{"compound": "the gas-phase ligand exchange Sc(MeCp)3 + AlH3 → ScH(MeCp)2 + AlH2(MeCp)", "method": "ωB97X-D3(BJ)", "298 K reaction entropy at 1 bar [J/(mol K)]": 61.9, "ZPE contribution to the enthalpy of reaction [kJ/mol]": -0.4}
{"compound": "Cl-terminated Si₀.₇₅Ge₀.₂₅(001)-(2×1), pseudomorphically strained to Si (−1.0%)", "system": "reaction SiCl2(g) + Cl* → SiCl3* (insertion in a surface bond) at a surface Si atom, 2.36 nm² surface cell", "method": "RPBE//r²SCAN+rVV10", "remark": "not checked against measurements; one random arrangement of the alloy", "Ea from the adsorbed state [eV]": 0.81, "TS energy vs. separated reactants [eV]": 0.97, "reverse barrier [eV]": 1.42, "overall energy barrier (largest rise from any state to a later one) [eV]": 0.97}
{"compound": "N on O's site in amorphous In2O3", "system": "at an O site originally bonded to In at 2.10 Å, In at 2.18 Å, In at 2.21 Å, In at 2.22 Å", "method": "DD-PBE0", "remark": "a learned potential made the glass; not checked against measurements, and a related check on crystals missed; one site in one model", "O-vacancy filling reaction energy vs. ½N₂ (q_empty = +2, q_filled = -1, EF at CBM, favorable below zero) [eV]": 1.74}
{"compound": "I-atom loss on electron ionization of gaseous MgI(OH) (products: Mg(OH)⁺ + I + 2 e⁻)", "method": "ωB97M-V//ωB97X-D3(BJ)", "remark": "not checked against measurements", "thermochemical reaction threshold ΔE(0 K) [eV]": 10.79}
{"compound": "the gas-phase reaction Sn(OiPr)4 + HF → SnF(OiPr)3 + iPrOH", "method": "PBE0-D3(BJ)", "remark": "not checked against measurements", "reaction enthalpy at 298 K [kJ/mol]": -24.7, "entropy of reaction, ΔS_rxn (T = 298 K, P = 1 bar) [J/(mol K)]": 70}
{"compound": "a 5-atom Ru cluster on bare β-Si3N4(0001)", "system": "unreacted with the surface", "method": "rev-vdW-DF2", "remark": "the same calculation in r2SCAN+rVV10 missed its lab check; the surface is metastable, as it has a lower form", "energy of the heaped or upright form less the flat-lying form [eV]": 1.13}
{"compound": "bcc W(110)/W(110) interface with 3.5 × 10¹⁴ O atoms/cm² between the two sides", "system": "lower layer first, close-packed rows parallel", "method": "r²SCAN + Landauer transport", "remark": "this method missed its lab check on sharp joins of pure metals; an idealized interface", "areal resistance [fΩ m²]": 0.577, "average reflection probability R [%]": 31.6, "ballistic Landauer conductance per unit area [×10¹⁵ S/m²]": 0.5476}
{"compound": "gaseous HOCO⁻", "system": "singlet, anion of: hydroxyformyl radical", "method": "ωB97X-D3(BJ)", "harmonic normal-mode frequency no. 1 of 6 counted from the lowest [cm-1]": 589, "harmonic normal-mode frequency no. 2 of 6 counted from the lowest [cm-1]": 657, "harmonic normal-mode frequency no. 3 of 6 counted from the lowest [cm-1]": 749, "harmonic normal-mode frequency no. 4 of 6 counted from the lowest [cm-1]": 1205, "harmonic normal-mode frequency no. 5 of 6 counted from the lowest [cm-1]": 1619, "harmonic normal-mode frequency no. 6 of 6 counted from the lowest [cm-1]": 3591}
{"compound": "the aqueous conversion of [Ta(C3H2O4)(C3H3O4)(OH)2(H2O)] (distorted octahedral, singlet, ligand bound by 3 carboxyl O, protonated at carboxyl O) to [Ta(C3H2O4)2(OH)(H2O)] (octahedral, singlet, ligand bound by 4 carboxyl O)", "system": "balanced by liquid water; ligand, in any protonation state: malonate", "method": "r²SCAN-D4/SMD//B3LYP-D4 with no outer waters", "remark": "not checked against measurements", "standard Gibbs free energy change at 25 °C [kJ/mol]": 0.4}
{"compound": "ZB GaAs", "system": "interstitial molybdenum", "method": "DD-RSH-CAM", "remark": "a lower state may be missing; this method missed its lab check on levels", "photoluminescence linewidth at room temperature for recombination of a valence-band hole with the defect in charge state 0 [eV]": 0.23}
{"compound": "gas-phase dissociative ionization e⁻ + FeCpH(CO)2 → FeCp(CO)2 + H⁺ + 2 e⁻", "method": "B2GP-PLYP-D3(BJ)//ωB97X-D3(BJ)", "remark": "not checked against measurements; spin-contaminated", "thermochemical reaction threshold ΔE(0 K) [eV]": 16.63}
{"compound": "beta-Ga₂O₃", "system": "copper dopant on a gallium site, charge -1, spin 1/2, on the Ga site with 6 O at a mean 2.00 Å, about C1 symmetry, nucleus: O with 3 Ga at 1.84 to 2.02 Å and 1 Cu at 2.21 Å, 2.21 Å from the atom with the most spin", "method": "PBEsol on HSE06 geometries", "isotropic hyperfine interaction with the oxygen-17 nucleus [MHz]": -11.2, "¹⁷O anisotropic HFCC A_aniso (A∥ = A_iso + 2A_aniso) [MHz]": -5.92, "atomic spin population (Voronoi partitioning) [electrons]": 0.032}
{"compound": "bare Ru(0001) versus amorphous Si2N2O with 1.7 NH2, 3.4 OH and 3.4 NH per nm²", "system": "initial uptake of bis(ethylcyclopentadienyl)ruthenium with no inhibitor, precursor supplied at 10 Pa", "method": "transition-state theory on r²SCAN+rVV10 (no better than guessing on published processes)", "remark": "this method missed its lab check on sticking probabilities; first steps on ideal surfaces, not a film's selectivity; one patch of a glass that a learned potential made; the slab has a lower form; this approach missed its lab check on selectivity; uptake on Ru(0001) may be too high; uptake on Si2N2O may be too high", "lg of the substrate-to-substrate uptake rate ratio, Ru(0001) divided by Si₂N₂O, T = 150 °C": 23.9, "lg of the substrate-to-substrate uptake rate ratio, Ru(0001) divided by Si₂N₂O, T = 250 °C": 19.2, "lg of the substrate-to-substrate uptake rate ratio, Ru(0001) divided by Si₂N₂O, T = 350 °C": 16.1}
{"compound": "GaN(101̄0) surface terminated by one NH₂ per top-layer Ga and one H per top-layer N", "system": "reaction N-H* + GaMe3 → N-GaMe2* + CH4 (first ligand exchange), 0.99 nm² surface cell", "method": "HSE06-D3(BJ)//r²SCAN+rVV10", "remark": "not checked against measurements", "pre-reaction adsorption energy, negative when bound [eV]": -1.21, "reaction energy with both reactants and products at infinite separation [eV]": -1.40, "energy of reaction from isolated reactants to isolated products, at the best site identified [eV]": -1.85, "energy change from separated reactants to products still adsorbed on the surface [eV]": -1.62, "desorption energy of the volatile product [eV]": 0.22}
{"compound": "subsurface interstitial H under the Si-terminated PtSi(011) surface", "system": "axes b < a < c, 1.3 H atoms/nm², most stable site 2.37 to 4.73 Å deep", "method": "RPBE on rescaled rev-vdW-DF2 geometries", "remark": "the same calculation in rev-vdW-DF2 missed its lab check on pure metals", "dissolution energy of hydrogen (reference: 0.5 H₂ gas, negative means exothermic) [eV]": 1.46}
{"compound": "B-Nb2O5", "space_group": "C2/c", "system": "interstitial Zn", "method": "DD-RSH-CAM", "remark": "a lower state may be missing; a further charge may be stable; this method missed its lab check", "most positive stable charge state [e]": 2, "lower end of the stable charge-state range [e]": 0.00}